DFT results

Within PW91, cubic AuIn2 (Fm-3m, no. 225) is found to have a density of states within about 0.2 eV of the Fermi level of 0.341 states/eV per atom and a mean Fermi velocity of 11.76 10⁵ m/s.
Within r2SCAN, orthorhombic CuAl (Pmmn, no. 59) is found to have a density of states within about 0.2 eV of the Fermi level of 0.225 states/eV per atom, a mean Fermi velocity of 8.344 10⁵ m/s and a Drude plasma energy (mean over directions) of 6.617 eV.
Within WC, cubic LaZn (Pm-3m, no. 221) is found to have a density of states within about 0.2 eV of the Fermi level of 1.006 states/eV per atom and a mean Fermi velocity of 4.424 10⁵ m/s.
Nb2VCN2 (P-6m2) was studied in WC, where its density of states within about 0.2 eV of the Fermi level equals 0.415 states/eV per atom.
rock-salt ScN (Fm-3m) was studied in PBE, where its density of states within about 0.2 eV of the Fermi level equals 0.020 states/eV per atom, its shear modulus (Hill average) equals 158.8 GPa, its Young's modulus (Hill average) equals 377.4 GPa, its elastic constant C11 equals 396.4 GPa, its elastic constant C12 equals 104.6 GPa and its elastic constant C44 equals 168.0 GPa.
Within PBEsol, cubic CaNiCl3 (Pm-3m, no. 221) is found to have a density of states within about 0.2 eV of the Fermi level of 0.284 states/eV per atom, a shear modulus (Hill average) of 15.08 GPa, a Young's modulus (Hill average) of 41.78 GPa, an elastic constant C11 of 105.9 GPa, an elastic constant C12 of 37.88 GPa and an elastic constant C44 of 8.13 GPa.
tetragonal TiRhAl2 (P4/mmm, no. 123) (lattice fixed to that of TiAgAl2) was studied in PW91, where its density of states within about 0.2 eV of the Fermi level equals 0.866 states/eV per atom and its mean Fermi velocity equals 3.172 10⁵ m/s.
Nb2AlC MAX phase (P63/mmc) was studied in r2SCAN, where its density of states within about 0.2 eV of the Fermi level equals 0.371 states/eV per atom.